First-principles data

compound; symmetry; theory; result
ZnYCa; I4mm; r2SCAN; "bare intraband plasma frequency ħω_p 2.97 eV; lowest bulk plasmon energy 11.37 eV; −ε′/ε″ (633 nm) 0.41; solar absorptance α_s (opaque) 39 %; visible light transmission (VLT) through a 10 nm film 36 %; hyperbolic window width 0.00 eV"
ScCuRa2O4; P4/mmm; r2SCAN; "m* of holes parallel to the (001) plane 3.6 m₀; hole effective mass along the c axis 4.8 m₀"
ZrRb2Cl2F4; C2/m; r²SCAN shifted to the HSE06 gap; "long-wavelength refractive index 1.56; ε_∞ 2.43; refractive index at a wavelength of 589 nm 1.58; Δn (long-wavelength limit) 0.077; Δn at 589 nm 0.086; Abbe number V_d 53"
SnAu14Pt; Amm2; r2SCAN; "Bader partial charge averaged over Pt sites -0.29 e; Bader partial charge averaged over Au sites -0.05 e; Bader partial charge averaged over Sn sites 0.96 e"
Au2NiTlO6; C2/c; r²SCAN+U; m_e* 2.70 m₀
CoCaSr; C2/m; r²SCAN+rVV10; "rigidity modulus 10.2 GPa; elastic modulus (E) 25.9 GPa; Poisson's ratio ν 0.27; mass per unit volume 3.04 g/cm^3; bulk modulus of elasticity 17.4 GPa; universal anisotropy 3.9"
Rh6NiMo2; C2/m; r2SCAN; mean atomic volume 13.7 Å³ per atom
Ti3VSb2P6O24; R3; HSE06; calculated energy band gap 0.97 eV
ReK2Br4F2; C2/m; r²SCAN+rVV10; "Bader partial charge averaged over K sites 0.87 e; Bader partial charge averaged over Re sites 1.85 e; Bader partial charge averaged over Br sites -0.54 e; Bader partial charge averaged over F sites -0.72 e"
hexagonal CrSi2; -; r2SCAN; "Bader partial charge averaged over Cr sites 0.42 e; Bader partial charge averaged over Si sites -0.21 e"
RuLu2B6; Pbam; r2SCAN; mean atomic volume 10.1 Å³ per atom
TaCa6O8; Fm-3m; r2SCAN; Fermi-level density of states 0.31 per eV per atom
FeCuBi2O6; R3; r²SCAN+U; "effective density of states in the valence band at 300 K 2.8e+20 cm⁻³; valence-band separation E_v1 − E_v2 within the VBM spin channel 0.07 eV; splitting between the highest spin-up and highest spin-down valence states 0.13 eV"
V5FrTe8; C2/m; HSE06; calculated energy band gap 0.00 eV
Pd3Te2; Ibam; r2SCAN; "Pd 4d orbital occupancy per atom 9.2; centre of gravity of the occupied Pd 4d states with respect to the Fermi energy -3.07 eV; Te 5s orbital occupancy per atom 1.8; centre of gravity of the occupied Te 5s states with respect to the Fermi energy -12.13 eV; Te 5p orbital occupancy per atom 4.1; centre of gravity of the occupied Te 5p states with respect to the Fermi energy -4.27 eV"
Ga9Co2Ba; P6/mmm; r2SCAN; "Bader partial charge averaged over Ba sites 1.25 e; Bader partial charge averaged over Co sites -0.67 e; Bader partial charge averaged over Ga sites 0.01 e"